First-principles data

cubic Hf₂MnRu (space group Fm3̄m, No. 225), keeping the Ta₂MnRu lattice by DFT-PBEsol => lowest zone-center optical phonon frequency (negative if imaginary) 180.9 cm⁻¹
cubic ordered Mg₀.₂₅Cd₀.₇₅O (space group P4̄3m, No. 215), uniaxial [110] strain of +0.75% by DFT-r2SCAN => lowest zone-center optical phonon frequency (negative if imaginary) 78.69 cm⁻¹
orthorhombic PtNiCu₂Al₄ (space group Pmmm, No. 47) by DFT-PBEsol => lowest zone-center optical phonon frequency (negative if imaginary) 71.40 cm⁻¹, total EPC strength λ 0.340, electron mean free path (EMFP) at 300 K 16.01 nm
rhombohedral ThOsH₆ (space group R3̄m, No. 166), pressurized to 4 GPa by SevenNet-l3i5 (machine-learned potential) => lowest zone-center optical phonon frequency (negative if imaginary) -172.3 cm⁻¹